Simulation summary

Within r2SCAN, NbTaGe₄ (space group #12) is found to have an avg. Bader vol. (Ta) of 15.0 Å^3, an avg. Bader vol. (Nb) of 14.5 Å^3 and an avg. Bader vol. (Ge) of 16.9 Å^3.